Calculated properties

Formula	System	Method	Remark	Result
C at the metal/ceramic-type coincidence boundary joining Cu(111) to the Si-terminated (111) face of 3C-SiC	solute coverage 1 atom per 0.72 nm², 13:9 coincidence cell, 13.9° rotation, SiC strained -1.4% and -1.4%	r²SCAN	not checked against measurements; an idealized interface, with no sites tried inside the SiC; the conductor would break within itself first; includes a transfer of charge that parted faces wouldn't have	surface segregation energy of an interstitial solute from bulk Cu onto the SiC fracture surface (< 0 when bound) -2.41 eV
O at the Σ13 (431)[-111] symmetric tilt grain boundary in fcc Cu	one solute atom per 0.98 nm²	r²SCAN	not checked against measurements	energy to move an interstitial solute from bulk Cu to the free surface, solute as found on cleavage (negative if bound) -1.75 eV